Calculated properties

Calculations on Co₃Al₃Si₄ (Im3̄m) with r²SCAN yield an energy of formation of -0.4 eV/atom.